Formula; Space group; System; Method; QTAIM atomic charge q(Mn) [e]; Magnetic moment on the Mn atom [μB]; Trace of the relaxation volume tensor [Å³]; Closest Mn-N contact [Å]
tetragonal Ta₄N₅; I4/m, #87; Mn atom occupying a Ta lattice site (MnTa); DFT-r2SCAN; 1.30; 3.82; 0.2; 2.02